{"compound": "Al₃PSb₂", "space_group": "#44", "system": "+4.5% equibiaxial strain in (001)", "method": "DD-r2SCANH", "theoretical direct gap Eg,dir [eV]": 1.535}
{"compound": "CsCl₃", "space_group": "#166", "method": "DFT-HSE06", "theoretical direct gap Eg,dir [eV]": 4.424}